Computed values

rev-vdW-DF2 gives Ir(CH3NC(CH3)NCH2)(CO)2 adsorbed on Ir(111) precovered with 23.6 B per nm² (1.61 nm² cell) (remark: the surface itself rearranges; the search may have missed a lower arrangement of the layer) a shortest bond from adsorbate Ir to surface B of 2.20 Å, a shortest bond from adsorbate C to surface B of 1.59 Å, a shortest bond from adsorbate N to surface B of 1.50 Å, a longest C-N bond length within the adsorbate of 1.53 Å, a longest Ir-C bond length within the adsorbate of 2.16 Å and a C-C bond length within the adsorbate of 1.50 Å.